According to optB88-vdW, the titanium tin hydride Ti3SnH (space group Pm-3m) has a cell volume per atom of 14.6 Å^3/atom. At the LAK level, Sn2SSe2Te (space group P3m1) (remark: doubtful: it includes the strain energy of another functional's geometry) shows a formation enthalpy of -0.24 eV per atom. At the vdW-DF2 level, Rb4KAgTe2H2 (space group I4/mmm) shows an electron band mass of 0.32 mₑ. According to DFT (r2SCAN), the Sr-Ru-Ga compound Sr2RuGa (space group R3m) has a cell volume per atom of 33.0 Å^3/atom. According to EAM (force field), the Ta-Mo compound TaMo3 (space group Immm) (sheared by +3% between the [010] and [001] axes) (remark: without LO-TO splitting) has a maximum zone-center phonon frequency (no LO-TO splitting) of 259 cm^-1. According to PBEsol+SOC, Mo3Ni2 (space group C2/m) has an average DOS within approximately ±0.2 eV of the Fermi level of 0.523 states/eV per atom. At the HSE03 level, TiAl5 (space group Amm2) shows an average DOS within approximately ±0.2 eV of the Fermi level of 0.465 states/eV per atom. At the LAK level, BaIrPdO6 (space group P312) (-0.8% biaxial strain in the (0001) plane) shows a highest spin moment of any atom of 1.592 μB. According to DFT (r2SCAN), CsCl-type AuMg has a unit-cell edge length a of 3.271 Å, a D_calc of 10.50 g/cc, a nearest-neighbor distance averaged over all atoms of 2.833 Å, a shortest Au–neighbor distance in the first coordination shell of 2.833 Å and a longest Au–X distance (X = first-shell neighbor) of 2.833 Å. Experiment gives it a = 3.266 Å (CsCl type (B2)). According to DFT (r2SCAN), Rb4HClBr2 (space group P2/m) (uniaxial strain ε = -2% along [001]) has a lowest Γ-point phonon frequency excluding acoustic modes (imaginary reported as negative) of 33.93 cm^-1. According to MACE-MPA-0 (machine-learned potential), delta-AuSn (space group P63/mmc) has a formation enthalpy of -0.18 eV per atom. Measurements on it find a formation enthalpy of -30.5 kJ/mol (hexagonal, 298 K). According to HSE12s, Au2AgIn2Sn (space group P-4m2) (remark: without LO-TO splitting) has a maximum zone-center phonon frequency (no LO-TO splitting) of 146 cm^-1.